First-principles data

[ωB97M-V//r²SCAN+rVV10] GaEt3 adsorbed on bare Si0.5Ge0.5(100), with buckled dimers (p(2×2)), not dissociated, surface concentration 0.82E14 cm-2 (remark: the same calculation in r2SCAN+rVV10 missed its lab check; one random arrangement of the alloy; at best metastable, as a reacted form is lower in r2SCAN+rVV10): adsorption energy (negative if bound) = -1.22 eV
[HSE06-D3//r²SCAN+rVV10] BiMe3 adsorbed on hydroxylated α-Al2O3(0001), with 15.3 bridging OH per nm², not dissociated, surface concentration 0.73E14 cm-2 (remark: not checked against measurements): adsorption energy (negative if bound) = -0.67 eV
[HSE06-D3//r²SCAN+rVV10] H2O adsorbed on fluorinated hexagonal La2O3(0001), with 15.0 F per nm², not dissociated, surface concentration 0.83E14 cm-2 (remark: not checked against measurements; one of several forms of this termination; the surface is metastable, as it has a lower form; a bond of the surface opens): adsorption energy (negative if bound) = -0.76 eV
[ωB97M-V//r²SCAN+rVV10] atomic F on the hydroxylated (001) face of monoclinic HfO2, 7.6 bridging OH per nm², adsorbate density 0.95 nm^-2 (remark: not checked against measurements; a bond of the surface opens): adsorption energy (negative if bound) = -2.31 eV, binding energy relative to ½ F2 (negative = more stable than ½ F2) = -1.50 eV
[ωB97M-V//r²SCAN+rVV10] Hf(OEt)4 adsorbed on β-Si3N4(0001) with 6.0 NH2 and 6.0 NH per nm², not dissociated, surface concentration 0.67E14 cm-2 (remark: not checked against measurements; counts from the monomer, though the vapour can be largely dimers): adsorption energy (negative if bound) = -1.47 eV
[r²SCAN+rVV10] C2H4 adsorbed on Si(100)-(2×1), with one H on each dimer atom, coverage 0.85 per nm², intact (remark: not checked against measurements; at best metastable, as a reacted form is lower in r2SCAN+rVV10): adsorption energy (negative if bound) = -0.15 eV
[rev-vdW-DF2] CO adsorbed on the Si-terminated CoSi2(111) surface pre-covered by 8.1 O nm⁻², lateral cell area: 1.12 nm² (remark: this method missed its lab check on clean surfaces; the surface itself rearranges; the layer rearranges into a lower form than its reference; the layer has a lower arrangement that the search missed; the search may have missed a lower arrangement of the layer; may include a further rebuilding of the surface): adsorption energy E_ads (negative = bound) = -1.23 eV, change in adsorption energy relative to the clean surface (positive = weaker binding) = 0.30 eV
[vdW-DF2] CO on the bare (010) surface of orthorhombic NiSi (Pnma, b the shortest lattice parameter), not dissociated, surface concentration 0.89E14 cm-2 (remark: not checked against measurements; the thin slab distorts; the surface is metastable, as it has a lower form): adsorption energy (negative if bound) = -0.83 eV
[rev-vdW-DF2] adsorbed MoOCl2 on Mo(110) with preadsorbed O at 6.2 atoms/nm², lateral cell area: 1.12 nm² (remark: this method missed its lab check on clean surfaces; the layer rearranges into a higher form than its reference, and a lower one may exist; an adsorbed state may be short-lived): adsorption energy E_ads (negative = bound) = -3.93 eV, change in adsorption energy relative to the clean surface (positive = weaker binding) = 1.15 eV
[r²SCAN+rVV10] RuO4 adsorption complex on an isolated two-dimensional MoS2 single layer, not dissociated, surface concentration 0.72E14 cm-2 (remark: not checked against measurements): adsorption energy (negative if bound) = -0.39 eV
[CCSD(T)-corrected RPA+rSE//r²SCAN+rVV10] AlMe3 adsorbed on amorphous SiO2 with 4.1 OH per nm², not dissociated, surface concentration 0.69E14 cm-2 (remark: not checked against measurements; one small patch, and a learned potential made the glass; counts from the monomer, though the vapour can be largely dimers; the surface is metastable, as it has a lower form; at best metastable, as a reacted form is lower in r2SCAN+rVV10): adsorption energy (negative if bound) = -1.04 eV
[RPBE//rev-vdW-DF2] adsorbed CO on Si-terminated tetragonal MoSi2(112) (remark: the same calculation in rev-vdW-DF2 missed its lab check): adsorption energy E_ads (negative = bound) = -0.32 eV, reaction energy to form it from the gases CH4, H2O and H2 = 2.40 eV
[r²SCAN+rVV10//rev-vdW-DF2] SiHCl3 on Rh(211) (remark: the same calculation in rev-vdW-DF2 missed its lab check; some starts fell apart, so it may be short-lived; the slab's lower magnetic state isn't used): adsorption energy E_ads (negative = bound) = -1.15 eV, reaction energy to form it from the gases HCl, SiH4 and H2 = -3.69 eV
[r²SCAN+rVV10//rev-vdW-DF2] adsorbed WOF2 on Si-terminated tetragonal WSi2(112) (remark: the same calculation in rev-vdW-DF2 missed its lab check; some starts fell apart, so it may be short-lived): adsorption energy E_ads (negative = bound) = -3.89 eV, E_f (vs. W(s), HF(g), H2O(g), H2(g)) = -2.25 eV
[HSE06-D3//r²SCAN+rVV10] bare m-ZrO2(-111) with adsorbed PH3, not dissociated, surface concentration 0.75E14 cm-2 (remark: not checked against measurements): adsorption energy (negative if bound) = -0.82 eV
[HSE06-D3//r²SCAN+rVV10] chlorine adatom on the clean InP (110) surface, adsorbate density 0.68 nm^-2 (remark: the same calculation in r2SCAN+rVV10 missed its lab check): adsorption energy (negative if bound) = -2.46 eV, binding energy relative to ½ Cl2 (negative = more stable than ½ Cl2) = -1.15 eV
[RPBE//rev-vdW-DF2] SiHI3 on a C54 TiSi2(131) surface terminated by both Si and Ti atoms (indexed with a < b < c) (remark: the same calculation in rev-vdW-DF2 missed its lab check; an adsorbate has partly split; some starts fell apart, so it may be short-lived): adsorption energy E_ads (negative = bound) = -0.92 eV, reaction energy to form it from the gases HI, SiH4 and H2 = -2.72 eV
[r²SCAN+rVV10 in VASP] H2S adsorbed at the bare (100) facet of ZrN, not dissociated, surface concentration 0.73E14 cm-2 (remark: this method missed its lab check; the program warned about an electronic state; at best metastable, as a reacted form is lower in r2SCAN+rVV10): adsorption energy (negative if bound) = -0.67 eV
[RPBE//rev-vdW-DF2] RuOF adsorbed on Ru(0001) precovered with 13.8 Zn per nm², 1.02 nm² cell (remark: the same calculation in rev-vdW-DF2 missed its lab check on clean surfaces): adsorption energy E_ads (negative = bound) = -4.39 eV, change in adsorption energy relative to the clean surface (positive = weaker binding) = -0.45 eV
[r²SCAN+rVV10] EtSH adsorbed on amorphous Si2N2O with 1.7 NH2, 3.4 OH and 3.4 NH per nm², not dissociated, surface concentration 0.85E14 cm-2 (remark: not checked against measurements; one small patch, and a learned potential made the glass; the surface is metastable, as it has a lower form): adsorption energy (negative if bound) = -0.55 eV
[rev-vdW-DF2] H2Se adsorbed on bare TiN(100), coverage 0.86 per nm², intact (remark: the same calculation in r2SCAN+rVV10 missed its lab check; the program warned about an electronic state): adsorption energy (negative if bound) = -0.52 eV
[rev-vdW-DF2] C2H6/IrAl(110) with mixed Al/Ir termination (remark: this method missed its lab check): adsorption energy E_ads (negative = bound) = -0.22 eV, formation energy relative to CH4(g) and H2(g) = 0.49 eV
[RPBE//rev-vdW-DF2] Si-terminated NiSi2(111) with an adsorbed Cl atom (remark: the same calculation in rev-vdW-DF2 missed its lab check): adsorption energy E_ads (negative = bound) = -3.21 eV, formation energy relative to HCl(g) and H2(g) = -1.01 eV
[RPBE-D3//r²SCAN+rVV10] AlMe3 adsorbed on Ge(100)-(2×1), with one H on each dimer atom, coverage 0.78 per nm², intact (remark: not checked against measurements; counts from the monomer, though the vapour can be largely dimers): adsorption energy (negative if bound) = -0.50 eV